DFT results

RPBE//rev-vdW-DF2 run on TaI₂* + H* -> TaI* + HI* step on the Si-terminated TaSi₂(101̄2) slab (remark: the surface itself rearranges) finished: reaction barrier referenced to the separately adsorbed reactants = 0.96 eV
optB88-vdW//rev-vdW-DF2 run on reaction RhCl(PF₃)₂* + Si* → Rh(PF₃)₂* + SiCl* on the Rh(111) surface (remark: the same calculation in rev-vdW-DF2 missed its lab check; the saddle is only one stage's, and another may be higher; DFT didn't follow the whole path) finished: reaction barrier referenced to the separately adsorbed reactants = 0.28 eV
r2SCAN+rVV10//rev-vdW-DF2 run on the reaction N2H4* + Cl* → NH2NH* + HCl* on Cu(111) (remark: the same calculation in rev-vdW-DF2 missed its lab check; a lower minimum lies just before the saddle; the top lies below the separated reactants or products) finished: reaction barrier referenced to the separately adsorbed reactants = 1.24 eV
rev-vdW-DF2 run on c-[CH(O)CHCH₂CH₂CHCH]* + O* → c-[CH(O)CHCH₂CHCHCH]* + OH* on Ir(211) (remark: this method missed its lab check) finished: reaction barrier referenced to the separately adsorbed reactants = 1.39 eV
optB88-vdW//rev-vdW-DF2 run on reaction MoCp2Cl2* + AlH2* → MoCp2Cl* + AlH2Cl* on Mo(110) (remark: the same calculation in rev-vdW-DF2 missed its lab check; the path may rise further; the barrier may be far too high, as the path may not begin at the reactant's lowest pose; only an estimate, as no saddle converged) finished: reaction barrier referenced to the separately adsorbed reactants = 0.86 eV
optB88-vdW//rev-vdW-DF2 run on *IrF₅ + *AlH₃F → *IrHF₅ + *AlH₂F on the mixed Al/Ir-terminated IrAl(110) surface (remark: the same calculation in rev-vdW-DF2 missed its lab check; only an estimate, as no saddle converged) finished: reaction barrier referenced to the separately adsorbed reactants = 1.01 eV
RPBE//rev-vdW-DF2 run on cyclo[C(C(CH₂)(CH₃))CHCHC(CH₃)CHCH](ads) + O(ads) → cyclo[C(C(CH)(CH₃))CHCHC(CH₃)CHCH](ads) + OH(ads) on Ru(101̄1) finished: reaction barrier referenced to the separately adsorbed reactants = 1.41 eV
r2SCAN+rVV10//rev-vdW-DF2 run on elementary step Al(CH₃)₂* + TiF₄* → Al(CH₃)₂F* + TiF₃* on Al-terminated Al₃Ti(110) (remark: the same calculation in rev-vdW-DF2 missed its lab check; the saddle has no imaginary mode on a rigid slab) finished: reaction barrier referenced to the separately adsorbed reactants = 0.69 eV
RPBE//rev-vdW-DF2 run on bimolecular step Ta(CH₃CH(CH₂)CH₃)Br₄_ads + H_ads → TaBr₄_ads + CH₃CH(CH₃)CH₃_ads on the Al-terminated Al₃Ta(110) slab finished: reaction barrier referenced to the separately adsorbed reactants = 0.58 eV
rev-vdW-DF2 run on reaction W(Cp)* + H* → W* + CpH* on W(110) (remark: this method missed its lab check; the saddle is only one stage's, and another may be higher; DFT didn't follow the whole path) finished: reaction barrier referenced to the separately adsorbed reactants = 1.51 eV
RPBE//rev-vdW-DF2 run on reaction TiHCpCl2* + H* → TiCpCl2* + H2* on Al-terminated γ-TiAl(110) (remark: may include the slab's own magnetism; only an estimate, as no saddle converged) finished: reaction barrier referenced to the separately adsorbed reactants = 1.03 eV
rev-vdW-DF2 run on reaction Hf(N(CH3)2)(NH)* + H* → Hf(NH)* + HN(CH3)2* on Hf/N-terminated HfN(100) (remark: this method missed its lab check; the program warned about an electronic state; the saddle is only one stage's, and another may be higher; DFT didn't follow the whole path) finished: reaction barrier referenced to the separately adsorbed reactants = 2.27 eV
RPBE//rev-vdW-DF2 run on surface reaction SiF* + H* → HF* + Si* on the Si-terminated tetragonal MoSi₂(112) surface (remark: the surface itself rearranges) finished: reaction barrier referenced to the separately adsorbed reactants = 2.00 eV
rev-vdW-DF2 run on Langmuir–Hinshelwood step HCl* + O* → OH* + Cl* on Al/Co-terminated CoAl(110) (remark: this method missed its lab check; the top lies below the separated reactants or products) finished: reaction barrier referenced to the separately adsorbed reactants = -0.02 eV
r2SCAN+rVV10//rev-vdW-DF2 run on H₂O* + O* → 2 OH* on the Al/Ni-terminated NiAl(110) surface (remark: the same calculation in rev-vdW-DF2 missed its lab check) finished: reaction barrier referenced to the separately adsorbed reactants = 0.33 eV
r2SCAN+rVV10//rev-vdW-DF2 run on reaction H2O* + O* → 2 OH* on Si-terminated tetragonal WSi2(112) (remark: the same calculation in rev-vdW-DF2 missed its lab check; the surface itself rearranges; a lower minimum lies just before the saddle; the top lies below the separated reactants or products) finished: reaction barrier referenced to the separately adsorbed reactants = -0.27 eV
rev-vdW-DF2 run on the reaction SiN(CH3)2* + H* → HN(CH3)2* + Si* on Si-terminated C49-TiSi2(021) (axes a < c < b) (remark: this method missed its lab check; the saddle is only one stage's, and another may be higher; DFT didn't follow the whole path) finished: reaction barrier referenced to the separately adsorbed reactants = 1.26 eV